Compound & Symmetry & Theory & Result \\
\hline
MgNiCo3O8 & R-3m & r2SCAN+U & zz component of the Mg electric-field-gradient tensor in its principal axis system 0.75 ×10²¹ V/m²; EFG asymmetry parameter η at the Mg site 0.00; Mg quadrupolar coupling constant C$_Q$ (absolute value) 3.59 MHz; highest NQR transition frequency for Mg 1.08 MHz; zz component of the Ni electric-field-gradient tensor in its principal axis system -1.24 ×10²¹ V/m²; EFG asymmetry parameter η at the Ni site 0.00 \\
SiS2 & P21/c & r2SCAN+rVV10 & zz component of the Si electric-field-gradient tensor in its principal axis system 0.73 ×10²¹ V/m²; EFG asymmetry parameter η at the Si site 0.50 \\
ordered RbI$_{0.8}$Cl$_{0.2}$ & Immm & r2SCAN+rVV10 & zz component of the Cl electric-field-gradient tensor in its principal axis system -1.01 ×10²¹ V/m²; EFG asymmetry parameter η at the Cl site 0.29; Cl quadrupolar coupling constant C$_Q$ (absolute value) 2.00 MHz; highest NQR transition frequency for Cl 1.01 MHz \\
YCu2P2 & P-3m1 & r²SCAN & zz component of the P electric-field-gradient tensor in its principal axis system -0.01 ×10²¹ V/m² \\